Calculated properties

trigonal Sn₂CuAu (space group P3̄m1), +1.6% biaxial strain in the (0001) plane | DFT (PBEsol) | density of states within about 0.2 eV of the Fermi level: 0.349 states/eV per atom | mean Fermi velocity: 10.83 10⁵ m/s
rhombohedral MoTi₂ZrN₄ (space group R3m), +1.2% biaxial strain in the (10-10) plane | DFT (LDA) | density of states within about 0.2 eV of the Fermi level: 0.465 states/eV per atom
rhombohedral TiZrN₂ (space group R3̄m) | DFT (r2SCAN) | density of states within about 0.2 eV of the Fermi level: 0.393 states/eV per atom | mean Fermi velocity: 6.832 10⁵ m/s
CoPt2NiGe4 (space group Pm) | LAK | density of states within about 0.2 eV of the Fermi level: 0.339 states/eV per atom
tetragonal TiHfN₂ (space group P4/mmm), on the lattice of HfZrN2 | WC+SOC | density of states within about 0.2 eV of the Fermi level: 0.447 states/eV per atom | mean Fermi velocity: 6.890 10⁵ m/s
tetragonal Ti₃Nb₂N₅ (space group I4/mmm), +3% uniaxial strain along [100], other dimensions held | DFT (r2SCAN) | density of states within about 0.2 eV of the Fermi level: 0.465 states/eV per atom | energy relative to the unstrained cell: 13.86 meV/atom | uniaxial stress, positive in tension: 14.46 GPa
trigonal MoZrCN (space group P3m1) | DFT (PBE) | density of states within about 0.2 eV of the Fermi level: 0.734 states/eV per atom | mean Fermi velocity: 3.068 10⁵ m/s
cubic Fe₄LaCe (space group F4̄3m) | r2SCAN+rVV10 (remark: doubtful) | density of states within about 0.2 eV of the Fermi level: 1.207 states/eV per atom | spin polarisation near the Fermi level: -59.35 % | largest spin moment on one atom: 2.322 μB
monoclinic Pt₄GeSi₃ (space group Pm) | WC | density of states within about 0.2 eV of the Fermi level: 0.240 states/eV per atom
rhombohedral TaVC₂ (space group R3̄m) | DFT (PBE) | density of states within about 0.2 eV of the Fermi level: 0.423 states/eV per atom | mean Fermi velocity: 4.751 10⁵ m/s
InAlNBr (space group R3m) | DFT (LDA) | density of states within about 0.2 eV of the Fermi level: 0.211 states/eV per atom | mean Fermi velocity: 5.356 10⁵ m/s
RuNiSi4 (space group R-3m) | SCAN | density of states within about 0.2 eV of the Fermi level: 0.332 states/eV per atom
hexagonal indium (space group P6₃/mmc) | SCAN (remark: doubtful) | density of states within about 0.2 eV of the Fermi level: 0.416 states/eV per atom | mean Fermi velocity: 12.99 10⁵ m/s
trigonal PtSeTe (space group P3m1), +1% uniaxial strain along [1-100] | r2SCAN+D3(BJ) | density of states within about 0.2 eV of the Fermi level: 0.287 states/eV per atom | mean Fermi velocity: 5.071 10⁵ m/s | energy relative to the unstrained cell: 0.853 meV/atom | uniaxial stress, positive in tension: 1.226 GPa
rhombohedral Hf₅CN₄ (space group R3̄m) | SCAN | density of states within about 0.2 eV of the Fermi level: 0.287 states/eV per atom
GdNi2Si3 (space group P6/mmm) | DFT (PBE) | density of states within about 0.2 eV of the Fermi level: 0.463 states/eV per atom | spin polarisation near the Fermi level: -18.93 % | largest spin moment on one atom: 6.907 μB